Calculated properties

| Crystal | System | Functional | Remark | Result |
|---|---|---|---|---|
| SnCl4 bound to hydroxylated α-Al2O3(0001), areal density of bridging OH 15.3/nm² | non-dissociative adsorption, θ = 0.73 nm⁻² | r2SCAN+rVV10 | a bond of the surface opens | shortest bond length between an Sn atom of the adsorbate and an O atom of the surface 2.06 Å; O-H(surf)···Cl hydrogen bond length (shortest, H···Cl) 2.19 Å; largest change in d(Sn–Cl) from the free to the adsorbed molecule 0.130 Å |
| Sn(NMe2)4 adsorbed on hydroxylated anatase TiO2(001), with 4.7 terminal OH per nm² | non-dissociative adsorption, θ = 0.78 nm⁻² | r2SCAN+rVV10 | the real surface's reconstruction is left out | shortest bond length between an Sn atom of the adsorbate and an O atom of the surface 2.22 Å; shortest bond length between an N atom of the adsorbate and an Ti atom of the surface 2.18 Å; largest change in d(Sn–N) from the free to the adsorbed molecule 0.136 Å; largest change in d(C–N) from the free to the adsorbed molecule 0.029 Å; largest change in d(C–H) from the free to the adsorbed molecule -0.014 Å |